Simulation summary

PBEsol+D3(BJ) gives V_N^{×} (next to 1 Ge and 2 Si) in GeN8Si5 (I-4) (28-atom supercell, elemental reference states) (remark: doubtful: it includes the strain energy of another functional's geometry) a formation energy of 4.56 eV.
PBEsol gives V_O^{×} (next to 1 Ge, 1 Si and 1 Sn) in GeO8Si2Sn (Immm) (36-atom supercell, elemental reference states) a formation energy of 4.11 eV.
PW91 gives V_I^{×} in ILiOPb (C2/m) (24-atom supercell, elemental reference states) a formation energy of 3.28 eV.
PBE gives As_i^{×} in AlAsInP (R3m) (28-atom supercell, elemental reference states) (remark: doubtful: it includes the strain energy of another functional's geometry) a formation energy of 3.18 eV.